Calculated properties

Within rev-vdW-DF2, BH2 on F-precovered Ir(211) (12.8 F/nm²) (1.09 nm² cell) (remark: this method missed its lab check on clean surfaces; a bond is so stretched that an adsorbate may be little more than its pieces; the layer rearranges into a higher form than its reference, and a lower one may exist) is found to have an E_form using BH3 gas and H2 gas as references of -1.86 eV.